First-principles data

At the DFT (LDA) level, the (001) surface of intermetallic Ca4IrPt in C2/c, no. 15 (5.2 Å thick layer) shows a work function φ of 1.4 eV. At the DFT-r2SCAN level, the (10-10) surface of intermetallic Hf3Au2CuAl3 in P-62m, no. 189 (11.6 Å thick layer) shows a work function φ of 4.1 eV. According to rMS-RPBEl, the (100) surface of intermetallic LaPdAgSn2 in P4/nmm, no. 129 (9.1 Å thick layer) has a work function φ of 3.9 eV. At the optB88-vdW level, the (11-20) surface of intermetallic BaAgZn2 in R-3m, no. 166 (4.5 Å thick layer) shows a work function φ of 3.2 eV. At the DFT-r2SCAN level, the (010) surface of Co3NiCu3 in Imm2 (8.7 Å film) shows a work function φ of 4.5 eV. At the DFT-PBEsol level, the (001) surface of Sr4Ag in I4/m (8.1 Å film) shows a work function φ of 2.6 eV. At the DFT (LDA) level, the (100) surface of intermetallic MgNiIn in Pnma, no. 62 (4.3 Å thick layer) shows a work function φ of 3.5 eV. At the r2SCAN+rVV10 level, the (110) surface of ZrNiBi in F-43m (4.4 Å film) shows a work function φ of 4.1 eV. According to DFT (LDA), a 2D sheet of nickel tin selenide Ni5SnSe2 in I4/mmm, no. 139 (2-layer stack) has a work function φ of 4.9 eV. At the HSEsol level, the (110) surface of Ti3Hf2CN4 in I4mm, no. 107 (8.7 Å thick layer) shows a work function φ of 2.6 eV. According to SG4, a neutral Cl vacancy in a sheet of HgTeCl (36-atom cell) (remark: doubtful) has a work function φ of 4.0 eV. At the SOGGA level, the (11-20) surface of intermetallic Ba2NiCu in R3m, no. 160 (8.6 Å thick layer) shows a work function φ of 2.5 eV. At the DFT-r2SCAN level, the (110) surface of intermetallic PdZn5 in Amm2, no. 38 (3.5 Å thick layer) shows a work function φ of 4.3 eV. At the DFT-PBEsol level, the (110) surface of intermetallic YScPd2 in Fm-3m, no. 225 (7.1 Å thick layer) shows a work function φ of 3.5 eV. According to DFT-r2SCAN, the (100) surface of intermetallic V3Ga2 in P4/mbm, no. 127 (9.8 Å thick layer) has a work function φ of 4.4 eV. According to vdW-DF-C09, the (11-20) surface of In2CoNiSb2 in R3m (8.7 Å film) has a work function φ of 4.4 eV. At the DFT-PBEsol level, the (10-10) surface of lanthanum silver antimonide LaAg3Sb2 in P-3m1, no. 164 (12.0 Å thick layer) (remark: doubtful) shows a work function φ of 4.2 eV. According to DFT-r2SCAN, the (010) surface of intermetallic Pt7Cu4 in P-1, no. 2 (9.2 Å thick layer) has a work function φ of 5.1 eV. At the DFT-r2SCAN level, the (10-10) surface of lanthanum nickel silicide LaNi3Si2 in P63/mmc, no. 194 (6.8 Å thick layer) shows a work function φ of 4.3 eV. At the DFT-PBEsol level, the (110) surface of TiTa2Te4 in C2/m (3.5 Å film) shows a work function φ of 4.3 eV. At the DFT-HSE06 level, the (100) surface of intermetallic Sr2In3Bi2 in C2/m, no. 12 (5.6 Å thick layer) (remark: doubtful) shows a work function φ of 3.4 eV. According to DFT-r2SCAN, the (11-20) surface of hafnium gallium carbide Hf2GaC in R-3m, no. 166 (4.9 Å thick layer) has a work function φ of 3.5 eV. At the vdW-DF-C09 level, the (110) surface of intermetallic Pd4Au4Bi in I4/mmm, no. 139 (12.3 Å thick layer) shows a work function φ of 5.2 eV. According to r2SCAN+SOC, the (010) surface of intermetallic Ba2SrPd in Immm, no. 71 (6.1 Å thick layer) has a work function φ of 2.3 eV.